First-principles data

- monoclinic Mg₂Sc₂Se₅ (C2/m): r²SCAN+rVV10 E_form -1.73 eV atom⁻¹
- triclinic Ir₂WTe₆ (P-1): r²SCAN+rVV10 E_form -0.24 eV atom⁻¹